- CsTl₂AgTe₂ (#26): r2SCAN+rVV10 average Bader volume of Cs 38.9 Å3, average Bader volume of Tl 31.5 Å3, average Bader volume of Ag 25.3 Å3, average Bader volume of Te 44.5 Å3
- beryllium sulfide (BeS) (#186): r2SCAN shifted to the HSE06 gap static index of refraction (electronic only) 2.22, high-frequency dielectric constant ε∞ 4.93, refractive index at 589 nm 2.28, double refraction at long wavelengths 0.003, Δn(589 nm) 0.003, Abbe number (νd) 33